{"compound": "MoCl₅ on Mo(110)", "method": "rev-vdW-DF2", "remark": "some starts fell apart, so it may be short-lived", "shortest bond from adsorbate Mo to surface Mo [Å]": 2.60, "shortest bond from adsorbate Cl to surface Mo [Å]": 2.58, "longest Mo-Cl bond length within the adsorbate [Å]": 2.52}
{"compound": "Mo((CH3)3CN)2(HN(CH3)2)(NH2) adsorbed on Mo/N-terminated β-Mo2N(001)", "method": "rev-vdW-DF2", "remark": "the program warned about an electronic state", "shortest bond from adsorbate Mo to surface Mo [Å]": 2.74, "shortest bond from adsorbate N to surface Mo [Å]": 2.00, "C-C bond length within the adsorbate [Å]": 1.54, "longest Mo-N bond length within the adsorbate [Å]": 2.36, "longest C-N bond length within the adsorbate [Å]": 1.48}
{"compound": "Mo(CH3C(CH2)(CH3)N)((CH3)3CN)(N(CH3)2)2 adsorbed on Si-terminated Mo3Si(110)", "method": "rev-vdW-DF2", "shortest bond from adsorbate Mo to surface Mo [Å]": 2.63, "shortest bond from adsorbate Mo to surface Si [Å]": 2.71, "shortest bond from adsorbate C to surface Si [Å]": 1.92, "shortest bond from adsorbate N to surface Mo [Å]": 2.04, "shortest bond from adsorbate N to surface Si [Å]": 1.77, "longest C-C bond length within the adsorbate [Å]": 1.54}